DFT results

Q: What does PBEsol give for Cd₈RhU₂ (P4/mmm)?
A: The density is 10.19 g/cm³, the mean distance to the nearest neighbour is 2.727 Å, the lattice constant a is 5.381 Å, the lattice constant c is 8.321 Å and the mean distance from the Cd site to its first shell of neighbours is 3.190 Å.

Q: What does r2SCAN give for NiPbC₂O₆ (R3̄m) (at p = 7.5 GPa) (remark: doubtful: two programs disagree under PBEsol)?
A: The mean electron effective mass is 1.70 m_e.